Computed values

Q: What does r2SCAN give for the (21-30) surface of Y5Co19P12 [P-62m]?
A: The surface energy per unit area is 2.02 J m-2.